First-principles data

Q: What does DFT (r2SCAN) give for an O atom (bonded to 2 In and 1 Ga; 3.07 Å from the defect) at interstitial H (charge +1; as a hydroxyl; nearest metals In at 2.5 Å, In at 2.7 Å, In at 2.7 Å, Zn at 2.7 Å and Ga at 2.7 Å) in amorphous InGaZnO4 generated with a cooling rate of 3 K/ps (remark: such values missed their lab check; a learned potential made the glass)?
A: The C_Q(¹⁷O) is 4.83 MHz and the asymmetry ηQ of the quadrupole coupling tensor is 0.35.

Task: estimate the r2SCAN+rVV10 result for the reaction EtOH → OEt* + H* (by O-H scission; EtOH = ethanol) on amorphous MoO3 with 4.1 OH per nm² (a model of molybdenum's native oxide) (1.46 nm² cell) (remark: one patch of a glass that a learned potential made).
Answer: dTS(H–O) of the bond formed in the reaction 1.27 Å, dTS(O–Mo) of the bond formed in the reaction 2.03 Å, O–H separation at the saddle point for the bond that breaks 1.15 Å and lower bound on the saddle-point imaginary frequency 1100 1/cm

Q: What does HISS give for the Si-for-C substitution in the near-interface region of the SiO2/4H-SiC(11-20) stack (on the 4H-SiC side, 3.7 Å from interface 2, site with 4 Si nearest neighbors) (remark: one site in one model; includes a wider rearrangement of the stack; not converged with the cell's size; its depth differs with its charge; the same calculation in HSE06 missed its lab check)?
A: The effective correlation energy U_eff at charge state +3 is 0.08 eV, the effective correlation energy U_eff at charge state +2 is 1.35 eV and the effective correlation energy U_eff at charge state +1 is -1.29 eV.

Task: estimate the HSE06 ΔSCF on r2SCAN geometries result for C in an interstitial position paired with substitutional Bi in diamond cubic silicon (Fd-3m, cubic) (charge +1, atom: C with 3 Si at 1.74 to 1.81 Å, part of the defect) (remark: such values missed their lab check; one k-point can split like atoms by about 0.3 eV).
Answer: ΔEB(C 1s) relative to C_Si (q = 0) -2.26 eV

Q: What does ωB97X-D3(BJ) give for the reactant complex (RC) for the ligand-exchange reaction TaCl5 + AlH(CH3)2 → TaHCl4 + Al(CH3)2Cl in the gas phase (spin multiplicity 1)?
A: The separation of the aluminum and chlorine atoms between which the reaction forms a bond is 2.25 Å and the Mayer bond order for the aluminum–chlorine bond established in the course of the reaction is 0.65.

Task: estimate the DFT (r2SCAN) result for w-AlN with mutually compensating cation and nitrogen vacancies (2.08% and 2.08% of the respective sublattices) (relaxed lattice, Al47N47 simulation cell) (remark: the same calculation in r2SCAN+rVV10 missed its lab check).
Answer: piezoelectric coupling coefficient kt^2 7.0 %

Task: estimate the one-shot HSE06 on r2SCAN+rVV10 orbitals and geometries result for a free-standing (100) slab of polar orthorhombic (Pca21) HfO2 with 6 cation layers (polar c axis, 1×2 surface cell (51 Å²), unpassivated, 2 La_Hf + 1 V_O per cell, La in the subsurface (second) cation layer) (remark: the same calculation in r2SCAN+rVV10 missed its lab check; includes a move of the O vacancy to the surface; the doped film is only metastable with the dopants in the middle).
Answer: E_seg(La) relative to mid-slab sites (negative if the segregated site is preferred) -0.403 eV per La

Task: estimate the LAK on r2SCAN geometries result for an O atom (bonded to 3 In and 1 Ga; 2.66 Å from the defect) at interstitial H (charge +1; as a hydroxyl; nearest metals Ga at 2.4 Å, In at 2.7 Å, Ga at 2.8 Å, In at 2.9 Å and In at 3.1 Å) in amorphous In-Ga mixed oxide with a molar In-to-Ga ratio of 1:1 (remark: such values missed their lab check; a learned potential made the glass; includes a lasting rearrangement of the glass).
Answer: C_Q(¹⁷O) 1.45 MHz